Simulation summary

With r2SCAN+rVV10, we obtain for the reaction MoOCl4 → MoOCl3* + Cl* at a full inhibitor layer of aniline (bound by aniline → C6H6N* + ½ H2; 2.6 per nm²) on pristine Mo(110) (lateral cell area: 1.54 nm²) (remark: the inhibitors move aside, over an unknown barrier) a reacting Mo-Cl distance at the transition state (shorter of two) of 2.53 Å, a longer of the two Mo-Cl distances involved in the reaction at the transition state of 2.78 Å and a d(Mo–Mo) of the reacting atoms at the TS of 2.91 Å. With r2SCAN+rVV10, we obtain for the reaction MoCl5 → MoCl4* + Cl* at a full inhibitor layer of bis(dimethylamino)dimethylsilane (bound by SiMe2(NMe2)2 → SiC6H17N2* + ½ H2; 1.9 per nm²), less one molecule per cell, on pristine Ru(0001) (lateral cell area: 1.57 nm²) a d_TS(Mo–Cl), reacting atoms of 3.05 Å and a d_TS(Cl–Ru), reacting atoms of 2.44 Å. With r2SCAN+rVV10, we obtain for the reaction MoCl5 → MoCl4* + Cl* at a full inhibitor layer of trimethoxy(propyl)silane (bound by Si(nPr)(OMe)3 → SiC6H15O3* + ½ H2; 1.8 per nm²) on pristine Pt(111) (lateral cell area: 1.67 nm²) (remark: the inhibitors move aside, over an unknown barrier) a d_TS(Mo–Cl), reacting atoms of 2.65 Å, a d_TS(Mo–Pt), reacting atoms of 2.61 Å and a d_TS(Cl–Pt), reacting atoms of 3.06 Å. Calculations on the reaction MoCl5 → MoCl4* + Cl* at a full inhibitor layer of acetic acid (bound by AcOH → C2H3O2* + ½ H2; 6.7 per nm²), less one molecule per cell, on bare Cu(111) (1.48 nm² cell) with r2SCAN+rVV10 (remark: the inhibitors move aside, over an unknown barrier) yield a d_TS(Mo–Cl), reacting atoms of 3.12 Å and a d_TS(Cl–Cu), reacting atoms of 2.44 Å. With r2SCAN+rVV10, we obtain for the reaction MoO2Cl2 → MoO2Cl* + Cl* at a full inhibitor layer of 1,2,4-triazole (bound by triazole → C2H2N3* + ½ H2; 5.6 per nm²), less one molecule per cell, on bare TiN(100) (1.78 nm² cell) (remark: its electronic state is in doubt) a d_TS(Mo–Cl), reacting atoms of 2.66 Å and a d_TS(Cl–Ti), reacting atoms of 2.90 Å. Calculations on the reaction MoOCl4 → MoOCl3* + Cl* at a full inhibitor layer of 3-hexyne (bound by hexyne → C6H9* + ½ H2; 3.4 per nm²) on pristine W(110) (lateral cell area: 1.48 nm²) with r2SCAN+rVV10 (remark: its electronic state is in doubt) yield a d_TS(Mo–Cl), reacting atoms of 2.71 Å and a d_TS(Cl–W), reacting atoms of 3.45 Å. With r2SCAN+rVV10, we obtain for the reaction MoO2Cl2 → MoO2Cl* + Cl* at a full inhibitor layer of butanal (bound by butanal → C4H7O* + H*; 3.8 per nm²), less one molecule per cell, on clean (001) surface of C54-type TiSi2 (lateral cell area: 1.57 nm²) (remark: an unconfirmed saddle; the inhibitors move aside, over an unknown barrier; the slab has a lower form) a d_TS(Mo–Cl), reacting atoms of 2.45 Å, a d_TS(Mo–Si), reacting atoms of 2.57 Å and a d_TS(Cl–Ti), reacting atoms of 3.32 Å.